{"formula": "CsK3Au2Sb2", "sg": "Pm", "case": "neutral K interstitial, 32-atom cell, from the pure elements", "xc": "HSE06", "remark": "doubtful: it includes the strain energy of another functional's geometry", "formation energy E_f [eV]": 1.55}